Calculated properties

Task: estimate the r2SCAN+rVV10 result for Eu3PbO (Pm-3m).
Answer: bulk elastic modulus 57 GPa

Task: estimate the r2SCAN+rVV10 result for Sr₂Mg₂Bi₂O (I4/mmm) (spin polarization neglected).
Answer: bulk elastic modulus 49 GPa

Q: What does r²SCAN give for SrOs₂As₂ (I4/mmm) (spin polarization neglected)?
A: The bulk elastic modulus is 90 GPa.

Q: What does r²SCAN give for MgZrN2 (I41/amd)?
A: The bulk elastic modulus is 198 GPa.